Calculated properties

Formula; Case; Theory; Remark; Thermochemical threshold energy at 0 K [eV]
the gas-phase ion-pair formation e⁻ + GeH3(iBu) → GeH3⁻ + iBu⁺ (rearranged) + e⁻; -; r2SCAN-D4//ωB97X-D3(BJ); not checked against measurements; 7.82
gas-phase dissociative electron attachment e⁻ + iPr-fmd → (CH3)2CHNCNCH(CH3)2 + H⁻; parent molecule: the neutral radical of the N,N'-diisopropylformamidinato ligand; CCSD(T)//ωB97X-D3(BJ); not checked against measurements; 0.72
the gas-phase dissociative ionization e⁻ + Zn(CF3)2 → Zn(CF3) + CF3⁺ + 2 e⁻; -; B2GP-PLYP-D3(BJ)//ωB97X-D3(BJ); not checked against measurements; 12.03
gas-phase DEA channel Ga(SiH3)2 + e⁻ → Ga(SiH3) + SiH3⁻; -; PBE0-D3(BJ)//ωB97X-D3(BJ); not checked against measurements; 0.20
Br⁺ fragment ion production via e⁻ + CoBr(CO) → Co(CO) + Br⁺ + 2e⁻ in the gas phase; -; CCSD(T)//ωB97X-D3(BJ); not checked against measurements; 15.75
dissociative electron attachment to gas-phase AlCl2Br yielding Br⁻ and AlCl2; -; PBE0-D3(BJ)//ωB97X-D3(BJ); not checked against measurements; 0.88
F-loss channel forming WSF⁻ in DEA to gaseous WSF2; -; r2SCAN-D4//ωB97X-D3(BJ); "not checked against measurements; a ground state's spin is unsure"; 4.52
dissociative electron attachment to gas-phase ZnH(SiH3) yielding H⁻ and Zn(SiH3); -; CCSD(T)//ωB97X-D3(BJ); not checked against measurements; 2.54